LAK on r2SCAN geometries gives a Ga atom (bonded to 4 O; 2.43 Å from the defect) at interstitial H (charge -1; as a hydroxyl; nearest metals Zn at 2.4 Å, Ga at 2.4 Å, Ga at 2.4 Å, Zn at 2.5 Å and Ga at 2.6 Å) in a-GaZnO (Ga:Zn = 2:1) (remark: such values missed their lab check; a learned potential made the glass; metals trap two of the electrons; includes a lasting rearrangement of the glass) a quadrupole interaction constant C_Q of the ⁷¹Ga nucleus of 12.4 MHz.
LAK on r2SCAN geometries gives a Ga atom (bonded to 5 O at 1.83 to 2.12 Å) in a-InGaO (In:Ga = 1:5) (defect-free, quenched sample 3) (remark: such values missed their lab check; a learned potential made the glass) a quadrupole interaction constant C_Q of the ⁷¹Ga nucleus of -23.7 MHz.
LAK on r2SCAN geometries gives a Ga atom (bonded to 5 O; 3.87 Å from the defect) at an O vacancy holding two H (charge +2; as one H on metal and a hydroxyl; the missing O was bonded to 3 Ga; nearest metals Ga at 1.8 Å, Ga at 2.0 Å, Ga at 2.2 Å, Ga at 3.1 Å and Zn at 3.6 Å) in a-GaZnO (Ga:Zn = 5:1) (remark: such values missed their lab check; a learned potential made the glass) a quadrupole interaction constant C_Q of the ⁷¹Ga nucleus of 29.7 MHz.
r2SCAN with semicore states gives a Ga atom (bonded to 5 O at 1.82 to 2.29 Å) in a-InGaO (In:Ga = 1:2) (defect-free, quenched sample 3) (remark: such values missed their lab check; a learned potential made the glass; the sign means little, as η is near 1) a quadrupole interaction constant C_Q of the ⁷¹Ga nucleus of -25.6 MHz.
HSE06 on r2SCAN geometries predicts that a Ga atom (bonded to 4 O; 3.52 Å from the defect) at interstitial H (charge -1; as a hydroxyl; nearest metals Ga at 2.4 Å, Ga at 2.6 Å, Zn at 2.7 Å, Ga at 2.8 Å and Ga at 2.8 Å) in amorphous Ga-Zn oxide (Ga:Zn = 1:1) (remark: such values missed their lab check; a learned potential made the glass; metals trap two of the electrons) has a quadrupole interaction constant C_Q of the ⁷¹Ga nucleus of 12.4 MHz.
LAK on r2SCAN geometries gives a Ga atom (bonded to 6 O at 1.91 to 2.19 Å) in amorphous oxide with a metal composition of In:Ga:Zn = 1:4:1 (defect-free, quenched sample 6) (remark: such values missed their lab check; a learned potential made the glass) a quadrupole interaction constant C_Q of the ⁷¹Ga nucleus of 18.1 MHz.
LAK on r2SCAN geometries predicts that a Ga atom (bonded to 5 O at 1.84 to 2.25 Å) in Ga<sub>2</sub>O<sub>3</sub> (amorphous) (defect-free, quenched sample 5) (remark: such values missed their lab check; a learned potential made the glass) has a quadrupole interaction constant C_Q of the ⁷¹Ga nucleus of -21.7 MHz.
r2SCAN with semicore states gives a Ga atom (bonded to 4 O at 1.82 to 1.88 Å) (the higher in coupling of 2 such) in amorphous oxide with a metal composition of In:Ga:Zn = 2:3:1 (defect-free, quenched sample 8) (remark: such values missed their lab check; a learned potential made the glass) a quadrupole interaction constant C_Q of the ⁷¹Ga nucleus of 15.9 MHz.